| crystal | space group | system | functional | result |
|---|---|---|---|---|
| BaSiF6 | Fm-3m | - | HISS | theoretical band gap 10.15 eV |
| Pt5Cd | C2/m | on the lattice of Pt5Zn | DFT (r2SCAN) | density of states within about 0.2 eV of the Fermi level 0.954 states/eV per atom |